At the DFT-PBE level, ordered Ta<sub>0.5</sub>Nb<sub>0.5</sub>As<sub>0.5</sub>P<sub>0.5</sub> [#44] (remark: doubtful: the k-mesh, or the interpolation on it, may be too coarse) shows an electronic DOS in a window of about ±0.2 eV centered on the Fermi energy of 0.160 states/eV per atom and a mean Fermi velocity ⟨v<sub>F</sub>⟩ of 3.280 10⁵ m/s. According to DFT-PBEsol, RuCoNiSi6 [P3m1] (-2% uniaxial strain along [1-100]) has an electronic DOS in a window of about ±0.2 eV centered on the Fermi energy of 0.355 states/eV per atom, a strain energy E<sub>s</sub> of 2.762 meV atom⁻¹ and a σ<sub>uniaxial</sub> (tensile > 0) of -2.937 GPa. At the DFT-PBEsol level, HfPdGe<sub>2</sub>Si<sub>2</sub> [#5] (at 5 GPa) shows an electronic DOS in a window of about ±0.2 eV centered on the Fermi energy of 0.503 states/eV per atom. According to DFT-PBE, damiaoite (PtIn<sub>2</sub>) has an electronic DOS in a window of about ±0.2 eV centered on the Fermi energy of 0.402 states/eV per atom, a mean Fermi velocity ⟨v<sub>F</sub>⟩ of 11.01 10⁵ m/s, a modulus of rigidity (Hill average) of 26.41 GPa, an isotropic Young's modulus in the Voigt–Reuss–Hill (VRH) scheme of 72.02 GPa, an elastic stiffness coefficient c<sub>11</sub> of 120.6 GPa and an elastic stiffness coefficient c<sub>12</sub> of 71.69 GPa. At the DFT (LDA) level, Si<sub>7</sub>C [#156] (on the lattice of Ge7C) shows an electronic DOS in a window of about ±0.2 eV centered on the Fermi energy of 0.073 states/eV per atom. According to DFT-PBEsol, ordered Ta<sub>0.25</sub>Nb<sub>0.75</sub>As<sub>0.25</sub>P<sub>0.75</sub> [#8] (+1% biaxial strain in the (001) plane) (remark: doubtful) has an electronic DOS in a window of about ±0.2 eV centered on the Fermi energy of 0.147 states/eV per atom. At the DFT-r2SCAN level, a free-standing 2D crystal of TiSeTe shows an electronic DOS in a window of about ±0.2 eV centered on the Fermi energy of 0.382 states/eV per atom. According to DFT-r2SCAN, RuCo<sub>3</sub>Ni [#160] (on the lattice of FeCo3Ni) has an electronic DOS in a window of about ±0.2 eV centered on the Fermi energy of 0.925 states/eV per atom, a spin polarization near the Fermi level of -28.73 % and a largest atomic spin magnetic moment of 1.884 μ_B. At the DFT-r2SCAN level, Zr<sub>2</sub>TiNbC<sub>2</sub>Si<sub>2</sub> [#25] (-0.8% biaxial strain in the (010) plane) shows an electronic DOS in a window of about ±0.2 eV centered on the Fermi energy of 0.448 states/eV per atom, a strain energy E<sub>s</sub> of 1.981 meV atom⁻¹ and an avg. in-plane stress (+ = tension) of -2.587 GPa. At the DFT-PBE level, BaSrRuO<sub>4</sub> [#107] (-3% biaxial strain in the (001) plane) shows an electronic DOS in a window of about ±0.2 eV centered on the Fermi energy of 0.423 states/eV per atom, a strain energy E<sub>s</sub> of 23.97 meV atom⁻¹ and an avg. in-plane stress (+ = tension) of -9.800 GPa. According to AM05, Nb<sub>2</sub>Se<sub>5</sub> [#139] has an electronic DOS in a window of about ±0.2 eV centered on the Fermi energy of 0.522 states/eV per atom. At the DFT-PBE level, a free-standing 2D crystal of ordered Ta<sub>0.5</sub>Nb<sub>0.5</sub>SSe shows an electronic DOS in a window of about ±0.2 eV centered on the Fermi energy of 0.518 states/eV per atom.